{"compound": "In2Al5Sb4As3", "space_group": "R3m", "method": "PBEsol", "lowest optical phonon at the zone centre (negative if imaginary) [cm⁻¹]": 26.34}
{"compound": "BSe (boron monoselenide)", "space_group": "Fmm2, orthorhombic", "method": "LDA", "lowest optical phonon at the zone centre (negative if imaginary) [cm⁻¹]": 119.4}
{"compound": "CsN3 (cesium azide)", "space_group": "R-3m, rhombohedral", "method": "WC", "lowest optical phonon at the zone centre (negative if imaginary) [cm⁻¹]": 102.0}
{"compound": "Ti2Mo2CN", "space_group": "Imm2, orthorhombic", "method": "MACE-MPA-0 (machine-learned potential)", "lowest optical phonon at the zone centre (negative if imaginary) [cm⁻¹]": 137.0}